Relaxed structures from a DFT study of an N dangling bond (backed by two Si) near the interface of Si3N4 on GaN(1-100)

They can include metastable forms and reference structures, such as a clean host or a free molecule. Learned potentials proposed many of the starting structures, and made any amorphous part.

A periodic cell (Ga160H35N300Si100, charge +1), relaxed in HSE06:
595
Lattice="12.7344 10.3688 0 -12.7344 10.3688 0 -0.7444 -0.0573 24.4299" pbc="T T T"
H 7.711 9.984 0.032
Ga -8.043 12.815 0.438
Ga -4.943 13.002 0.441
Ga -1.775 2.466 0.545
N 4.572 4.498 0.476
Ga -1.792 12.826 0.527
Ga 4.674 12.85 0.501
Ga 7.798 13.002 0.497
N -11.297 9.636 0.612
N 1.429 9.627 0.623
N 4.566 14.877 0.55
Ga 1.482 2.545 0.657
N -1.884 4.479 0.748
N -5.03 4.639 0.713
N 1.318 4.596 0.676
N -1.887 9.71 0.692
N 10.864 9.719 0.706
Ga 1.458 12.921 0.664
N -1.9 14.848 0.744
N -5.022 15.038 0.661
N 1.294 14.971 0.696
N -7.991 9.712 0.848
Ga -1.888 7.745 0.933
Ga 1.292 7.706 0.91
Ga 7.73 7.744 0.912
Ga -8.172 7.77 0.93
Ga 4.562 7.783 0.919
N 4.722 9.735 0.887
Ga -1.886 18.121 0.933
Ga 1.286 18.081 0.909
Ga -5.011 7.734 0.968
N -4.96 9.672 0.976
N 7.777 9.682 1.001
Ga -0.194 10.354 1.524
Ga 12.557 10.358 1.532
N -3.398 12.343 1.533
N -0.17 1.942 1.559
Ga 2.974 5.152 1.559
Ga -9.692 10.361 1.637
N -9.625 12.321 1.593
N -0.195 12.308 1.558
N 3.081 12.33 1.612
N 9.355 12.341 1.557
N -6.472 12.388 1.563
N 6.258 12.387 1.6
Ga 2.952 15.531 1.587
Ga -3.436 5.161 1.744
Ga -0.267 5.159 1.684
Ga 6.117 5.159 1.652
N 2.932 7.106 1.741
Ga -3.377 10.402 1.735
Ga 3.019 10.37 1.66
Ga -3.449 15.535 1.732
Ga -0.287 15.533 1.696
Ga 6.115 15.526 1.702
N -6.624 7.089 1.841
N -0.302 7.118 1.838
N 6.124 7.097 1.802
Ga -6.506 10.447 1.788
Ga 6.226 10.45 1.817
Ga 9.368 10.402 1.752
N -0.311 17.492 1.845
N 2.919 17.48 1.751
N -3.439 7.097 1.879
N -3.453 17.475 1.859
Ga -0.201 2.557 3.44
Ga 3.03 2.576 3.442
N 2.98 4.53 3.425
N -0.207 9.732 3.422
Ga -3.393 12.943 3.44
Ga -0.213 12.925 3.44
Ga -6.549 12.961 3.444
N 2.972 14.902 3.447
N -0.199 20.103 3.426
N -3.421 4.513 3.549
N -0.233 4.509 3.505
N -9.751 9.717 3.47
N -3.376 9.732 3.55
N 2.974 9.714 3.483
Ga 3.018 12.949 3.46
Ga 9.348 12.942 3.458
Ga 6.185 12.96 3.475
N -6.6 14.902 3.48
N -3.425 14.884 3.536
N -0.24 14.877 3.512
N 6.133 14.898 3.52
Ga 2.945 7.749 3.564
Ga -6.6 7.77 3.624
Ga -0.248 7.771 3.616
Ga 6.141 7.765 3.602
Ga 9.312 7.768 3.639
N -6.563 9.734 3.581
N 6.17 9.729 3.598
N 9.364 9.73 3.562
Ga -0.251 18.143 3.621
Ga 2.943 18.121 3.571
Ga -3.417 7.768 3.65
N -1.787 1.939 4.395
N 1.41 1.945 4.368
Ga 1.381 5.151 4.398
Ga 4.544 5.167 4.417
Ga -11.349 10.36 4.384
Ga -8.176 10.364 4.441
Ga -1.771 10.359 4.425
Ga 1.374 10.359 4.389
Ga 4.553 10.361 4.449
Ga 10.971 10.359 4.43
N -8.135 12.316 4.402
N -4.972 12.318 4.403
N -1.799 12.308 4.39
N 1.396 12.313 4.375
N 4.59 12.314 4.416
N 7.768 12.315 4.419
Ga 1.372 15.522 4.411
Ga 4.538 15.539 4.439
Ga -5.01 5.168 4.469
Ga -1.815 5.154 4.461
N -8.207 7.123 4.495
N -5.016 7.119 4.529
N -1.824 7.11 4.529
N 1.362 7.109 4.474
N 4.535 7.121 4.479
N 7.716 7.117 4.518
Ga -4.969 10.369 4.47
Ga 7.769 10.366 4.479
Ga -5.015 15.535 4.452
Ga -1.822 15.523 4.46
N -1.831 17.479 4.524
N 1.357 17.48 4.481
Ga 1.39 2.564 6.235
N 1.382 4.517 6.247
N -11.356 9.707 6.228
N 1.373 9.706 6.231
Ga 1.385 12.933 6.242
Ga -1.796 2.559 6.262
N -5.01 4.521 6.296
N -1.82 4.509 6.294
N 4.554 4.528 6.258
Ga -1.825 7.744 6.344
Ga 1.365 7.745 6.3
Ga -8.192 7.758 6.322
Ga -5.011 7.755 6.346
Ga 4.544 7.756 6.309
Ga 7.722 7.753 6.336
N -8.188 9.715 6.267
N -4.982 9.711 6.283
N -1.783 9.703 6.262
N 4.544 9.713 6.272
N 7.754 9.708 6.288
N 10.956 9.702 6.265
Ga -8.159 12.945 6.256
Ga -4.984 12.941 6.265
Ga -1.799 12.927 6.259
Ga 4.572 12.945 6.269
Ga 7.752 12.941 6.278
N -5.011 14.889 6.281
N -1.821 14.877 6.293
N 1.382 14.886 6.258
N 4.552 14.897 6.277
Ga -1.826 18.111 6.34
Ga 1.366 18.115 6.305
N -0.194 1.919 7.187
Ga -3.419 5.143 7.228
Ga -0.213 5.136 7.193
Ga 2.966 5.155 7.195
Ga 6.138 5.16 7.214
N -6.607 7.116 7.247
N -3.425 7.097 7.246
N -0.222 7.092 7.218
N 2.953 7.109 7.214
N 6.127 7.115 7.236
Ga -12.925 10.333 7.19
Ga -9.781 10.348 7.178
Ga -3.381 10.339 7.174
Ga -0.196 10.333 7.191
Ga 2.949 10.348 7.179
Ga 9.357 10.338 7.175
Ga -6.585 10.356 7.166
Ga 6.149 10.356 7.167
N -9.757 12.304 7.18
N -6.576 12.312 7.204
N -3.389 12.294 7.191
N -0.199 12.288 7.19
N 2.972 12.304 7.189
N 6.157 12.312 7.213
N 9.349 12.294 7.196
Ga -3.421 15.51 7.221
Ga -0.214 15.504 7.199
Ga 2.965 15.524 7.211
Ga 6.138 15.53 7.229
N -3.427 17.464 7.239
N -0.223 17.461 7.216
N 2.952 17.479 7.224
Ga -0.196 2.528 9.049
N -0.216 4.48 9.03
N 2.977 4.524 9.041
Ga -9.783 7.748 9.05
Ga -0.245 7.718 9.044
Ga 2.948 7.749 9.039
N -9.776 9.705 9.009
N -6.586 9.719 8.976
N -3.393 9.675 8.984
N -0.185 9.675 9.026
N 2.956 9.705 9.01
N 6.148 9.719 8.975
N 9.344 9.675 8.983
Ga -9.757 12.943 9.029
Ga -3.39 12.914 9.048
Ga 2.979 12.946 9.039
N -0.208 14.849 9.035
Ga -0.24 18.086 9.042
N -0.183 20.043 9.024
Ga -3.391 2.547 9.052
N -3.444 4.495 9.066
Ga -3.451 7.719 9.08
Ga -6.605 7.762 9.081
Ga 6.128 7.763 9.068
Ga -0.193 12.897 9.052
Ga -6.574 12.953 9.061
Ga 6.16 12.956 9.07
N -6.593 14.897 9.052
N -3.441 14.863 9.06
N 2.982 14.894 9.058
N 6.142 14.899 9.067
Ga -3.449 18.088 9.072
N -1.845 7.039 9.942
N 1.35 7.083 9.945
Ga -4.982 10.341 9.874
Ga -1.803 10.28 9.91
Ga 7.754 10.343 9.869
Ga 10.934 10.281 9.908
Ga -8.171 10.388 9.873
Ga 4.563 10.392 9.87
Ga -1.823 15.454 9.948
N -1.843 17.407 9.933
N -1.791 1.868 9.973
N 1.414 1.897 9.988
Ga -5.028 5.146 10.049
Ga -1.828 5.085 9.952
Ga 1.371 5.122 9.955
Ga 4.568 5.163 9.999
N -8.203 7.118 9.99
N -5.042 7.097 10.043
N 4.529 7.116 9.975
N 7.691 7.096 10.026
Ga -11.339 10.31 9.992
Ga 1.394 10.313 9.992
N -1.788 12.236 9.97
N -8.184 12.348 10.002
N -4.976 12.305 9.993
N 1.416 12.268 9.999
N 7.759 12.306 9.999
N 4.551 12.351 10.013
Ga -5.027 15.513 10.032
Ga 1.377 15.49 9.972
Ga 4.573 15.534 10.023
N 1.351 17.451 9.951
N -4.984 9.67 11.641
N 7.753 9.671 11.634
N -8.126 9.761 11.646
N 4.609 9.761 11.641
N -1.793 9.572 11.69
N 10.943 9.574 11.687
Ga -1.773 2.442 11.831
Ga 1.443 2.507 11.829
N -1.846 4.385 11.758
N 1.39 4.452 11.777
Ga -1.909 7.629 11.766
Ga 1.288 7.72 11.751
Ga -8.254 7.803 11.793
Ga 4.475 7.806 11.773
Ga -1.762 12.813 11.828
Ga 1.457 12.877 11.845
N -1.834 14.755 11.753
N 1.405 14.821 11.799
Ga -1.898 18 11.753
Ga 1.297 18.084 11.758
N -5.083 4.532 11.914
N 4.59 4.597 11.865
Ga -5.088 7.747 11.901
Ga 7.648 7.748 11.879
N -11.306 9.673 11.855
N 1.427 9.676 11.856
Ga -4.943 12.945 11.854
Ga 7.791 12.949 11.863
Ga -8.18 13.017 11.863
Ga 4.562 13.023 11.878
N -5.082 14.9 11.897
N 4.605 14.97 11.892
Ga -6.517 10.398 12.548
Ga 6.221 10.397 12.54
N -0.307 6.947 12.639
Ga -3.382 10.127 12.619
Ga 9.353 10.13 12.615
N -6.57 12.321 12.644
N -0.303 17.314 12.635
Ga -0.247 4.946 12.708
Ga 2.927 5.147 12.748
N 2.846 7.082 12.707
Ga -12.969 10.229 12.745
Ga -0.236 10.231 12.746
N 6.168 12.316 12.652
Ga -0.239 15.312 12.718
N -3.465 17.298 12.742
N 2.849 17.445 12.721
N -0.11 1.835 12.752
Ga -3.412 4.938 12.8
N -3.47 6.922 12.773
Ga -9.607 10.307 12.765
Ga 3.131 10.314 12.761
N -3.356 12.087 12.786
N 9.369 12.086 12.804
N -0.098 12.205 12.761
Ga -3.407 15.313 12.778
Ga 2.944 15.509 12.785
N 5.995 7.348 12.918
N -6.738 7.351 12.945
Ga 6.101 5.271 12.995
N -9.718 12.272 12.967
N 3.034 12.272 12.991
Ga -6.619 5.28 13.052
H -6.579 12.502 13.647
H 6.161 12.491 13.656
N -8.898 9.143 14.145
N 3.837 9.144 14.135
H -0.767 9.849 14.138
H -0.769 20.227 14.139
Si -10.07 7.959 14.243
Si 2.663 7.964 14.229
N -3.779 9.177 14.205
N 8.957 9.179 14.197
Si -0.309 7.406 14.303
Si 5.446 8.525 14.328
Si -0.301 17.773 14.3
N -3.457 3.854 14.387
N -0.33 4.027 14.351
N 3.13 4.318 14.398
Si -3.465 7.522 14.448
Si -7.285 8.531 14.359
N -6.371 9.949 14.375
N 6.365 9.939 14.366
N -3.417 14.231 14.362
N -0.312 14.396 14.366
N 3.191 14.672 14.434
Si -3.458 17.892 14.413
Si -0.126 2.365 14.456
Si -3.149 12.539 14.503
Si 9.566 12.535 14.527
Si -0.104 12.735 14.468
N 1.051 8.429 14.627
Si -9.855 13 14.627
N 1.051 18.802 14.625
Si 2.922 12.993 14.666
N -6.755 15.315 14.941
N -1.862 7.494 14.971
N 6.02 15.339 15.008
N -1.862 17.856 14.951
N -1.581 1.755 15.13
N -1.567 12.124 15.125
Si -4.862 10.021 15.182
Si 7.869 10.008 15.184
N 1.378 2.121 15.39
N 0.273 6.271 15.43
N 1.405 12.493 15.411
N 0.279 16.643 15.429
N -4.322 16.655 15.429
Si 4.438 4.381 15.491
N -4.321 6.298 15.501
H -1.563 11.199 15.536
H 11.167 11.203 15.548
N -4.152 11.578 15.62
Si 4.487 14.751 15.551
N 2.868 7.143 15.704
N 5.565 7.522 15.717
N 8.576 11.553 15.663
N 2.86 17.502 15.713
Si -0.381 4.806 15.849
N -7.169 7.552 15.761
N -8.489 12.985 15.774
N 4.279 12.973 15.846
Si -3.545 15.034 15.839
Si -3.572 4.655 15.87
Si 6.748 6.237 15.923
Si -0.366 15.182 15.862
H -1.813 17.619 15.933
Si -5.983 6.285 16.041
H -1.804 7.254 15.952
Si 1.263 7.425 16.098
Si 1.255 17.806 16.109
H -5.386 13.851 16.418
N -1.974 4.837 16.521
N -5.044 9.029 16.547
N 7.668 9.008 16.529
H 7.319 13.847 16.476
N -1.966 15.24 16.528
H 6.714 8.669 16.598
Si -8.546 7.091 16.702
Si 4.198 7.072 16.676
H -6.016 8.767 16.677
N -4.49 3.514 16.901
N -10.546 10.454 16.908
N 2.246 10.459 16.898
N -4.471 13.908 16.861
N 4.203 5.317 16.979
N 4.264 15.713 17.002
Si 1.593 1.736 17.133
H 1.57 4.827 17.094
H 1.582 15.216 17.116
N 0.627 4.48 17.227
Si 1.628 12.115 17.152
N 0.645 14.85 17.238
Si -4.081 12.23 17.282
Si 8.641 12.203 17.324
Si -8.336 12.556 17.431
Si 4.448 12.558 17.516
N 0.816 7.993 17.592
H -2.835 9.774 17.599
N 0.734 18.373 17.58
N 6.604 6.123 17.731
H 9.851 9.566 17.782
Si 1.039 9.703 17.846
N -6.132 6.244 17.906
Si -11.739 9.703 17.87
N -0.683 9.928 17.941
Si 8.43 9.326 17.987
Si -4.214 9.458 17.951
N -7.98 10.936 18.014
N -0.733 20.309 17.961
Si 5.389 4.984 18.141
Si -1.883 5.33 18.128
N -8.905 8.079 18.088
N 3.913 8.082 18.09
Si -9.339 9.814 18.102
Si 3.419 9.832 18.11
N 4.819 10.88 18.148
N -9.896 12.878 18.114
Si -1.909 15.718 18.144
N 2.871 12.834 18.174
N -7.092 13.59 18.167
N 0.223 1.986 18.276
N -2.664 2.087 18.31
N -1.823 7.022 18.32
N -5.012 11.03 18.297
N 0.243 12.355 18.28
N -2.633 12.459 18.272
N 5.635 13.626 18.261
Si 5.371 15.443 18.267
N 7.723 10.919 18.393
N -1.92 17.416 18.36
Si -0.644 8.196 18.482
Si -0.71 18.578 18.493
Si -1.247 1.042 18.732
Si 0.356 3.688 18.72
Si -1.227 11.401 18.707
Si 0.362 14.063 18.731
N 8.207 7.893 18.923
H 2.329 16.542 18.872
N -3.407 5.128 18.985
H 2.582 6.017 18.985
N -4.279 8.066 18.962
Si -6.545 10.634 19.009
N -3.438 15.459 18.988
N -1.172 4.202 19.236
Si 6.601 7.198 19.215
N -10.676 9.826 19.243
N 2.085 9.841 19.23
Si 6.234 10.605 19.193
N -1.176 14.585 19.232
Si -5.881 7.502 19.278
Si -2.784 3.514 19.425
Si -3.199 6.837 19.399
N -6.7 9.001 19.401
Si -2.781 13.857 19.398
Si -3.323 17.17 19.392
Si 3.413 17.354 19.421
Si 3.518 7.029 19.451
N 5.102 6.011 19.669
N 4.761 16.208 19.722
Si 2.763 2.923 19.82
N 5.951 8.848 19.805
N 1.564 4.188 19.893
H -5.217 4.36 19.911
Si -6.941 13.133 19.857
Si 5.81 13.142 19.934
Si 2.758 13.246 19.884
N 1.569 14.533 19.919
H -5.237 14.736 19.895
H 4.96 8.879 20.044
N -0.133 8.364 20.088
H -7.394 8.926 20.14
N -0.179 18.729 20.096
N -1.678 10.823 20.361
N 11.063 10.852 20.392
N -8.403 13.766 20.371
Si -11.274 8.908 20.528
Si 1.488 8.942 20.522
N -6.755 11.559 20.489
N 4.321 13.626 20.52
N 6.033 11.559 20.598
N -5.82 14.244 20.578
N 6.975 14.208 20.603
N -9.924 7.824 20.814
N 2.885 7.898 20.805
N 6.545 7.966 20.855
N -3.317 13.18 20.912
N -3.267 2.844 20.962
H -0.635 3.378 20.95
N -2.749 6.901 21.012
N -5.855 7.235 21.007
N -10.568 12.224 20.991
N 2.104 12.187 21.03
H -0.694 13.749 20.956
N -2.978 17.272 21.034
Si 4.942 4.834 21.087
Si 4.775 15.164 21.132
H -2.034 6.202 21.224
Si -0.858 9.506 21.173
Si -0.872 19.882 21.184
H -5.802 6.275 21.308
H -9.933 11.522 21.34
H -2.297 16.539 21.259
Si 1.822 5.017 21.433
H 2.777 11.565 21.457
N -0.663 12.922 21.54
Si 1.747 15.353 21.473
Si -2.077 1.74 21.582
N -0.597 2.57 21.561
Si -2.13 12.077 21.551
N 3.448 5.306 21.754
N -12.048 9.775 21.818
N 0.7 9.775 21.816
Si -4.694 3.259 21.906
Si -4.72 13.619 21.873
N 3.348 15.563 21.9
Si 1.005 2.359 22.143
Si 0.925 12.707 22.154
N 1.23 6.418 22.336
Si -6.85 11.393 22.294
Si -2.953 7.84 22.39
Si -5.793 8.281 22.443
Si 5.854 11.484 22.396
N 1.171 16.768 22.366
Si -3.032 18.241 22.413
H -1.13 3.945 22.466
Si 2.658 7.506 22.5
Si 6.886 8.479 22.482
N -1.756 9.071 22.535
H -1.183 14.32 22.462
Si 2.621 17.835 22.509
N -1.791 19.429 22.524
N 1.295 3.962 22.641
N -4.218 9.046 22.641
N 8.496 9.132 22.708
N -6.986 9.609 22.665
N 1.183 14.301 22.661
N 5.588 15.239 22.693
N -7.118 15.256 22.677
N 5.723 9.744 22.813
N -4.272 14.994 22.829
N -1.289 15.264 22.85
N -4.267 4.632 22.867
N -1.244 4.887 22.858
N -5.626 12.498 22.892
N 7.119 12.534 22.959
N -10.04 9.2 23.097
N 2.697 9.23 23.117
N -2.608 11.701 23.19
N 10.179 11.723 23.217
N -8.303 11.643 23.29
N 4.365 11.732 23.34
Si 0.377 5.229 23.409
Si 4.092 5.334 23.377
Si -2.901 10.033 23.388
Si -11.507 10.102 23.381
Si 1.204 10.101 23.394
Si 9.853 10.062 23.41
Si 0.324 15.591 23.43
Si 4.08 15.68 23.445
N 1.056 1.417 23.548
Si -5.727 5.355 23.533
N 6.906 7.108 23.538
Si -8.544 9.94 23.527
Si -5.703 15.772 23.476
Si -2.753 5.18 23.58
Si 4.151 10.024 23.59
N 0.98 11.773 23.564
Si -2.783 15.552 23.582
N -2.835 6.84 23.736
N -8.982 6.945 23.677
N 3.772 6.959 23.662
N -5.836 7.051 23.651
N -2.883 17.215 23.739
H 0.046 6.832 24.066
H 0.006 17.212 24.079
H -5.761 9.869 24.422
